crystal	case	theory	remark	result
the reaction Al(N(CH3)2)2* + RuCl4* → Al(N(CH3)2)2Cl* + RuCl3* on Al-terminated RuAl(100)	-	harmonic transition-state theory on rev-vdW-DF2	this method missed its lab check on barriers; a bond is so stretched that an adsorbate may be little more than its pieces; close to its periodic image, so may depend on the cell's size	log10(k$_{rev}$/s⁻¹) at 300 °C, per site at unit coverages 4.8
dissociation of adsorbed SiO into adsorbed O and Si on Si-terminated tetragonal MoSi$_{2}$(112)	-	harmonic transition-state theory on optB88-vdW//rev-vdW-DF2	the same calculation in rev-vdW-DF2 missed its lab check on barriers	log10(k$_{rev}$/s⁻¹) at 300 °C, per site at unit coverages 6.6; reactive sticking coefficient at 300 °C (log10) 0.0
reaction of adsorbed HF with adsorbed O to give adsorbed OH and adsorbed F on the Si-terminated (112) surface of tetragonal WSi$_{2}$	-	harmonic transition-state theory on r2SCAN+rVV10//rev-vdW-DF2	the same calculation in rev-vdW-DF2 missed its lab check on barriers; the saddle is mainly another motion than the bond's breaking	log10(k$_{rev}$/s⁻¹) at 300 °C, per site at unit coverages -4.2
decomposition of chemisorbed or physisorbed AlHF to surface-bound AlF and H on Al/Co-terminated CoAl(110)	-	harmonic transition-state theory on r2SCAN+rVV10//rev-vdW-DF2	the same calculation in rev-vdW-DF2 missed its lab check on barriers; the slab's lower magnetic state isn't used	log10(k$_{rev}$/s⁻¹) at 300 °C, per site at unit coverages 11.9
dissociation of adsorbed CH$_{3}$OH into adsorbed CH$_{2}$OH and H on F-precovered Mo(110) (7.1 F atoms per nm²)	1.12 nm² surface supercell	harmonic transition-state theory on rev-vdW-DF2	this method missed its lab check on clean surfaces' barriers; the layer rearranges into a higher form than its reference, and a lower one may exist; the barrier may be too high, as the path starts above the reactants' lowest state	log10(k$_{rev}$/s⁻¹) at 300 °C, per site at unit coverages 5.7
the reaction Al(CH3CH(CH2)CH3)2* + RhF6* → Al(CH3CH(CH2)CH3)2F* + RhF5* on Al/Rh-terminated RhAl(110)	-	harmonic transition-state theory on r2SCAN+rVV10//rev-vdW-DF2	the same calculation in rev-vdW-DF2 missed its lab check on barriers; further bonds break past the saddle	log10(k$_{rev}$/s⁻¹) at 300 °C, per site at unit coverages -23.4
decomposition of chemisorbed or physisorbed AlH$_{2}$ to surface-bound AlH and H on Al/Ir-terminated IrAl(110)	-	harmonic transition-state theory on RPBE//rev-vdW-DF2	-	log10(k$_{rev}$/s⁻¹) at 300 °C, per site at unit coverages 11.2
the reaction CuCl* → Cu* + Cl* on Al-terminated θ-CuAl2(001) precovered with 2.7 Al per nm²	1.46 nm² cell	harmonic transition-state theory on r2SCAN+rVV10//rev-vdW-DF2	the same calculation in rev-vdW-DF2 missed its lab check on clean surfaces' barriers; the saddle has no imaginary mode on a rigid slab	log10(k$_{rev}$/s⁻¹) at 300 °C, per site at unit coverages 7.9; reactive sticking coefficient at 300 °C (log10) 0.0
the reaction MoF5* + SiH3* → MoF4* + SiH3F* on Si-terminated Mo3Si(110)	-	harmonic transition-state theory on rev-vdW-DF2	this method missed its lab check on barriers; a bond is so stretched that an adsorbate may be little more than its pieces	log10(k$_{rev}$/s⁻¹) at 300 °C, per site at unit coverages -0.9
elementary step cyclo[CH$_{2}$CH$_{2}$CH$_{2}$CH$_{2}$CH$_{2}$]_ads → cyclo[CH$_{2}$CH$_{2}$CH$_{2}$CH$_{2}$CH]_ads + H_ads at the Si-terminated NiSi$_{2}$(111) surface	-	harmonic transition-state theory on RPBE//rev-vdW-DF2	-	log10(k$_{rev}$/s⁻¹) at 300 °C, per site at unit coverages -2.7; reactive sticking coefficient at 300 °C (log10) -19.9
BN* dissociation to B* and N* on the Al-terminated Al$_{3}$Ti(110) surface	-	harmonic transition-state theory on optB88-vdW//rev-vdW-DF2	the same calculation in rev-vdW-DF2 missed its lab check on barriers; the surface itself rearranges	log10(k$_{rev}$/s⁻¹) at 300 °C, per site at unit coverages 8.8
Ir–F bond scission in IrF* to give Ir* and F* on Si-modified Ir(111) (16.5 Si adatoms per nm²)	1.03 nm² surface supercell	harmonic transition-state theory on RPBE//rev-vdW-DF2	the surface itself rearranges; the layer has a lower arrangement that the search missed; the barrier may be far too high, as the path may not begin at the reactant's lowest pose; counts from the reactant's rearranged layer; the top may be too high, as its layer is in a higher form than the reactant's; the layer is metastable	log10(k$_{rev}$/s⁻¹) at 300 °C, per site at unit coverages -3.5
reaction cyclo[CH2CH2CH2CH2CHCH]* → cyclo[CH2CH2CH2CHCHCH]* + H* on Si-terminated C49-TiSi2(021) (axes a < c < b)	-	harmonic transition-state theory on RPBE//rev-vdW-DF2	the surface itself rearranges	log10(k$_{rev}$/s⁻¹) at 300 °C, per site at unit coverages 9.1
*CH$_{3}$CH(CH$_{3}$)NCHCH$_{3}$ → *CH$_{3}$CH(CH$_{3}$)NCCH$_{3}$ + *H on CoSi$_{2}$(111) (Si-terminated)	-	harmonic transition-state theory on RPBE//rev-vdW-DF2	the barrier may be too low, as DFT didn't follow the whole path	log10(k$_{rev}$/s⁻¹) at 300 °C, per site at unit coverages 4.7; reactive sticking coefficient at 300 °C (log10) -10.2
the reaction Al(CH3)3* + RuCl4* → Al(CH3)3Cl* + RuCl3* on Ru(0001)	-	harmonic transition-state theory on r2SCAN+rVV10//rev-vdW-DF2	the same calculation in rev-vdW-DF2 missed its lab check on barriers; a bond is so stretched that an adsorbate may be little more than its pieces; only an estimate, as no saddle converged	log10(k$_{rev}$/s⁻¹) at 300 °C, per site at unit coverages 9.1
*SiIN(C(CH$_{3}$)(NCH$_{3}$))(CH$_{3}$) → *Me-amd + *SiI on CoSi(100) (Co/Si-term.)	Me-amd: N,N'-dimethylacetamidinate	harmonic transition-state theory on RPBE//rev-vdW-DF2	close to its periodic image, so may depend on the cell's size	log10(k$_{rev}$/s⁻¹) at 300 °C, per site at unit coverages 4.5
the reaction chd* → cyclo[CH2CHCHCHCHCH]* + H* on Al-terminated γ-TiAl(110)	chd: 1,3-cyclohexadiene	harmonic transition-state theory on RPBE//rev-vdW-DF2	-	log10(k$_{rev}$/s⁻¹) at 300 °C, per site at unit coverages 4.0; reactive sticking coefficient at 300 °C (log10) -13.2
reaction NH2* + NH* → NH3* + N* on N/Ti-terminated TiN(100)	-	harmonic transition-state theory on RPBE//rev-vdW-DF2	a lower minimum than the products' lies just after the saddle	log10(k$_{rev}$/s⁻¹) at 300 °C, per site at unit coverages 10.8
*SiHN(C(CH$_{3}$)(NCH$_{3}$))(CH$_{3}$) → *Me-amd + *SiH on NiSi(111) (Ni/Si-term.)	Me-amd: N,N'-dimethylacetamidinate	harmonic transition-state theory on r2SCAN+rVV10//rev-vdW-DF2	the same calculation in rev-vdW-DF2 missed its lab check on barriers; the saddle has no imaginary mode on a rigid slab	log10(k$_{rev}$/s⁻¹) at 300 °C, per site at unit coverages 3.2
Ta(CH$_{3}$)$_{2}$(NH)Cl$_{2}$* → Ta(CH$_{3}$)$_{2}$NCl$_{2}$* + H* on the N-terminated ε-TaN(10-11) surface	-	harmonic transition-state theory on r2SCAN+rVV10//rev-vdW-DF2	the same calculation in rev-vdW-DF2 missed its lab check on barriers; a reactant or product has no intact minimum	log10(k$_{rev}$/s⁻¹) at 300 °C, per site at unit coverages -2.5
the reaction N2H4* + Cl* → NH2NH* + HCl* on Mo/N-terminated β-Mo2N(001)	-	harmonic transition-state theory on r2SCAN+rVV10//rev-vdW-DF2	the same calculation in rev-vdW-DF2 missed its lab check on barriers; no saddle, and the path may rise further	log10(k$_{rev}$/s⁻¹) at 300 °C, per site at unit coverages 11.5
*SiH$_{3}$OCH$_{3}$ → *SiH$_{2}$OCH$_{3}$ + *H on NbSi$_{2}$(10-12) (Si-terminated)	-	harmonic transition-state theory on optB88-vdW//rev-vdW-DF2	the same calculation in rev-vdW-DF2 missed its lab check on barriers; the surface itself rearranges	log10(k$_{rev}$/s⁻¹) at 300 °C, per site at unit coverages 7.0
SiH$_{2}$I$_{2}$_ad → SiHI$_{2}$_ad + H_ad on IrSi (011) (Si-terminated, axes b < a < c)	-	harmonic transition-state theory on RPBE//rev-vdW-DF2	it probably has a faster way to split	log10(k$_{rev}$/s⁻¹) at 300 °C, per site at unit coverages -0.9; reactive sticking coefficient at 300 °C (log10) -6.8
dissociation step *CCHCHCHC → *CHCHCHC + *C on the (111) facet of Al$_{3}$Sc terminated by both Al and Sc	-	harmonic transition-state theory on RPBE//rev-vdW-DF2	an adsorbed atom has sunk below the surface	log10(k$_{rev}$/s⁻¹) at 300 °C, per site at unit coverages 0.1
decomposition of surface-bound CH$_{3}$CH$_{2}$CH$_{3}$ to CH$_{3}$CH$_{2}$CH$_{2}$* and H* on Ru/Si-terminated CsCl-type RuSi (110)	-	harmonic transition-state theory on RPBE//rev-vdW-DF2	-	log10(k$_{rev}$/s⁻¹) at 300 °C, per site at unit coverages 8.8; reactive sticking coefficient at 300 °C (log10) -16.8
the reaction Si3H8* → SiH3SiH2* + SiH3* on Si-terminated Mo5Si3(110)	-	harmonic transition-state theory on r2SCAN+rVV10//rev-vdW-DF2	the same calculation in rev-vdW-DF2 missed its lab check on barriers; it probably has a faster way to split; only an estimate, as no saddle converged; a reactant or product has no intact minimum	log10(k$_{rev}$/s⁻¹) at 300 °C, per site at unit coverages -4.6